DFT results

Formula & Space group & Case & Functional & Remark & Result \\
\hline
C & Fd-3m & C vacancy, net magnetization 0 μB (q = 0), 1 μB (q = -1), metastable geometry for q = -1 & HSE06 & the spin is unsure; may be a broken-symmetry spin state & (0/-1) CTL above the VBM 2.58 eV; (0/-1) CTL below the CBM 2.71 eV \\
o-HfO2 & Pca21 & N substituting for O, at the 4a Wyckoff position with 3 Hf + 1 O neighbours, average distance 2.21 Å & DD-RSH-CAM & this method missed its lab check & (+4/+3) CTL above the VBM 1.58 eV; (+4/+3) CTL below the CBM 5.53 eV; (0/-1) CTL above the VBM 3.10 eV; (0/-1) CTL below the CBM 4.01 eV \\
wurtzite GaN & P63mc & O interstitial, overall spin moment 1 μB when the defect charge is +1, 0 μB when it is 0 & HSE06 & the same atoms are lower as another defect & (+1/0) CTL above the VBM 1.16 eV; (+1/0) CTL below the CBM 2.06 eV \\
h-BN & P63/mmc & vanadium (V, which isn't a vacancy) on B's site & r²SCAN+rVV10 with HSE06 band edges & less sure for a partly filled d or f shell; an unsure finite-size correction; the host's gap may be too narrow; this method missed its lab check & (+2/+1) CTL above the VBM 0.63 eV; (+2/+1) CTL below the CBM 4.88 eV \\
B1 MgO & - & P interstitial & DD-RSH-CAM & a lower state may be missing; the guest may have taken a host atom's site; the host's gap may be too wide; this method missed its lab check & (-1/-3) CTL above the VBM 7.16 eV; (-1/-3) CTL below the CBM 1.37 eV \\
monoclinic ZrO2 & P21/c & Co on Zr's site, in its lowest form at each charge & DD-r²SCAN & not checked against measurements & (0/-1) CTL above the VBM 1.33 eV; pressure derivative of the (0/-1) level position above the valence-band maximum -4 meV/GPa; rate of change with pressure of E_C − E_T for the (0/-1) level 6 meV/GPa \\
Y adatom defect in free-standing monolayer InSe & - & - & dielectric-dependent range-separated hybrid r²SCAN & the same atoms are lower as another defect; such values missed their lab check & (+1/0) CTL above the VBM 2.03 eV; (+1/0) CTL below the CBM 1.15 eV; ε(+1/0) vs. vacuum -4.91 eV; (0/-1) CTL above the VBM 2.62 eV; (0/-1) CTL below the CBM 0.56 eV; ε(0/-1) vs. vacuum -4.32 eV \\
sinoite (N2OSi2) & - & Ti interstitial & DD-RSH-CAM & a lower state may be missing; less sure for a partly filled d or f shell; the host's gap may be too wide; this method missed its lab check & (+3/+2) CTL above the VBM 1.39 eV; (+3/+2) CTL below the CBM 6.71 eV; (+2/+1) CTL above the VBM 4.98 eV; (+2/+1) CTL below the CBM 3.13 eV; (+1/-1) CTL above the VBM 6.09 eV; (+1/-1) CTL below the CBM 2.02 eV \\
zinc-blende InP & - & Ir substituting for In, overall spin moment 1 μB when the defect charge is +1, 2 μB when it is 0 & r2SCAN & the spin is unsure; this method missed its lab check & (+1/0) CTL above the VBM 0.57 eV; (+1/0) CTL below the CBM 0.46 eV \\
bixbyite O3Sc2 & - & C interstitial & G₀W₀@r²SCAN + r²SCAN relaxation energies & a lower state may be missing; an unsure finite-size correction; the host's gap may be too narrow; not converged with the cell's size; not checked against measurements & (+4/+2) CTL above the VBM 2.63 eV \\
S adatom defect in free-standing monolayer GaS & - & - & HSE06 & the same atoms are lower as another defect; a charge is only barely stable; such values missed their lab check & (0/-1) CTL above the VBM 3.17 eV; (0/-1) CTL below the CBM 0.07 eV; ε(0/-1) vs. vacuum -3.61 eV \\
B-Ta2O5 & C2/c & Mo on Ta's site & DD-RSH-CAM & less sure for a partly filled d or f shell & (+1/0) CTL above the VBM 3.25 eV; (+1/0) CTL below the CBM 2.40 eV \\
an adatom of W on free-standing monolayer WSi2N4 & - & - & HSE06 & such values missed their lab check & (+1/0) CTL above the VBM 0.99 eV; (+1/0) CTL below the CBM 1.65 eV; ε(+1/0) vs. vacuum -4.50 eV; (0/-1) CTL above the VBM 2.07 eV; (0/-1) CTL below the CBM 0.56 eV; ε(0/-1) vs. vacuum -3.41 eV \\
alpha-quartz O2Si & - & Se substituting for O, net magnetization 1 μB (q = -1), 0 μB (q = -2), metastable geometry for q = -1 & r2SCAN & one charge is never the lowest (negative U); this method missed its lab check & (-1/-2) CTL above the VBM 4.50 eV; (-1/-2) CTL below the CBM 2.11 eV \\
alpha-Al2O3 & R-3c & vacancy of Al, in its lowest form at each charge & HSE06 & not checked against measurements & (-1/-2) CTL above the VBM 1.63 eV; pressure derivative of the (-1/-2) level position above the valence-band maximum 4 meV/GPa; rate of change with pressure of E_C − E_T for the (-1/-2) level 48 meV/GPa \\
Mo adatom on the Se side of free-standing monolayer Janus 2H-MoSSe & - & - & r²SCAN+rVV10+SOC & the same atoms are lower as another defect; such values missed their lab check & (+1/0) CTL above the VBM 0.66 eV; (+1/0) CTL below the CBM 0.94 eV; ε(+1/0) vs. vacuum -5.16 eV; (0/-1) CTL above the VBM 1.98 eV; (0/-1) CTL below the CBM -0.38 eV; ε(0/-1) vs. vacuum -3.84 eV \\